First-principles data

a-InGaZnO4 (low density, 4.75 g/cc), O atom (neighbours Zn at 1.96 Å (which has 4 O), In at 2.11 Å (5 O), In at 2.13 Å (5 O), Zn at 2.32 Å (4 O)), non-defective cell, melt-quench realization 3, spectrum broadened by 1 eV, photon energies calibrated using the experimental ZnO peak | r²SCAN with half a core hole (remark: such values missed their lab check; a learned potential made the glass) | leading-edge position of the O K-edge XAS at σ_abs = 0.25 Mb 531.44 eV | centroid energy of the O K-edge absorption spectrum between 528 and 548 eV 538.41 eV | 1st peak energy in O K-XANES (of 2 peaks) 535.5 eV | position of the 2nd of 2 oxygen K-edge absorption peaks 539.6 eV
amorphous In-Ga-Zn-O (In:Ga:Zn = 10:1:1), O atom (neighbours In at 2.11 Å (which has 5 O), In at 2.19 Å (6 O), In at 2.24 Å (5 O), In at 2.33 Å (6 O)), non-defective cell, melt-quench realization 1, spectrum broadened by 1 eV, photon energies calibrated using the experimental ZnO peak | r²SCAN with half a core hole (remark: such values missed their lab check; a learned potential made the glass) | leading-edge position of the O K-edge XAS at σ_abs = 0.25 Mb 531.19 eV | centroid energy of the O K-edge absorption spectrum between 528 and 548 eV 538.22 eV | 1st peak energy in O K-XANES (of 2 peaks) 533.7 eV | position of the 2nd of 2 oxygen K-edge absorption peaks 538.0 eV
amorphous indium-gallium oxide (1:1 In:Ga), O atom (neighbours Ga at 1.81 Å (which has 4 O), In at 2.06 Å (6 O), In at 2.30 Å (6 O); 2.9 Å from the defect) at an O vacancy (charge 0; the missing O was bonded to 1 In and 2 Ga; nearest metals Ga at 1.6 Å, In at 2.2 Å, Ga at 3.1 Å, Ga at 3.7 Å and In at 3.8 Å), broadening = 1 eV, energy calibrated to expt. ZnO peak | r²SCAN with a full core hole (remark: such values missed their lab check; a learned potential made the glass) | leading-edge position of the O K-edge XAS at σ_abs = 0.25 Mb 531.54 eV | centroid energy of the O K-edge absorption spectrum between 528 and 548 eV 538.01 eV | 1st peak energy in O K-XANES (of 3 peaks) 534.0 eV | position of the 2nd of 3 oxygen K-edge absorption peaks 537.1 eV | O K-edge XANES peak position (peak 3 of 3) 545.3 eV
amorphous In-Ga-Zn-O (In:Ga:Zn = 1:2:1), O atom (neighbours Zn at 1.92 Å (which has 4 O), Ga at 1.95 Å (5 O), In at 2.19 Å (5 O), In at 2.22 Å (6 O)), non-defective cell, melt-quench realization 3, spectrum broadened by 1 eV, photon energies calibrated using the experimental ZnO peak | r²SCAN with half a core hole (remark: such values missed their lab check; a learned potential made the glass) | leading-edge position of the O K-edge XAS at σ_abs = 0.25 Mb 531.76 eV | centroid energy of the O K-edge absorption spectrum between 528 and 548 eV 539.32 eV | 1st peak energy in O K-XANES (of 3 peaks) 534.0 eV | position of the 2nd of 3 oxygen K-edge absorption peaks 537.3 eV | O K-edge XANES peak position (peak 3 of 3) 541.4 eV
amorphous In-Ga-Zn-O (In:Ga:Zn = 1:1:4), O atom (neighbours Zn at 1.95 Å (which has 4 O), Zn at 2.09 Å (4 O), Zn at 2.12 Å (5 O), In at 2.13 Å (5 O)), non-defective cell, melt-quench realization 1, spectrum broadened by 1 eV, photon energies calibrated using the experimental ZnO peak | r²SCAN with half a core hole (remark: such values missed their lab check; a learned potential made the glass) | leading-edge position of the O K-edge XAS at σ_abs = 0.25 Mb 531.30 eV | centroid energy of the O K-edge absorption spectrum between 528 and 548 eV 538.43 eV | O K-edge XAS peak position (only peak) 537.0 eV
amorphous In-Ga-Zn-O (In:Ga:Zn = 2:1:2), O atom (neighbours Zn at 1.94 Å (which has 4 O), Ga at 1.96 Å (5 O), Zn at 2.03 Å (6 O), Zn at 2.07 Å (5 O)), non-defective cell, melt-quench realization 3, spectrum broadened by 1 eV, photon energies calibrated using the experimental ZnO peak | r²SCAN with a full core hole (remark: such values missed their lab check; a learned potential made the glass) | leading-edge position of the O K-edge XAS at σ_abs = 0.25 Mb 532.50 eV | centroid energy of the O K-edge absorption spectrum between 528 and 548 eV 538.71 eV | 1st peak energy in O K-XANES (of 2 peaks) 534.8 eV | position of the 2nd of 2 oxygen K-edge absorption peaks 539.8 eV